Calculated properties

compound	space group	theory	result
As$_{2}$BaCa	P$\bar{6}$m2, hexagonal	PBEsol	lowest optical phonon frequency at Γ (imaginary shown as negative) 93.84 cm^-1
Cu$_{3}$PtSr$_{2}$	R$\bar{3}$m, rhombohedral	HSE06	ΔE$_{f}$ -0.25 eV atom⁻¹
BiF$_{5}$Pb	C2/c, monoclinic	LC-ωPBE	theoretical E$_{g}$ 9.61 eV
GaZn$_{2}$Zr	P4/mmm, tetragonal	PBEsol	ρλ perpendicular to the c-axis 14.11 10⁻¹⁶ Ω m²; out-of-plane (c-axis) ρλ product 18.65 10⁻¹⁶ Ω m²
YTaSbO	P4/nmm	WC	theoretical E$_{g}$ 0.00 eV
As$_{2}$B$_{4}$PSb	Pmm2, orthorhombic	PBEsol	bulk modulus B$_{0}$ 136 GPa
HfTa3Nb2C6	P3m1	r2SCAN	mean atomic volume 11.4 Å^3/atom
Ag$_{6}$Ca$_{3}$Ge$_{2}$Sr	R3m, rhombohedral	PET-MAD-S 1.6 (machine-learned potential)	c$_{44}$ 20.09 GPa; polycrystalline Poisson's ratio ν (Hill average) 0.318; longitudinal acoustic velocity (polycrystalline average) 3.833 km s⁻¹; shear sound speed (polycrystalline) 1.981 km s⁻¹; elastic Debye temperature θ$_{D}$ 235.7 K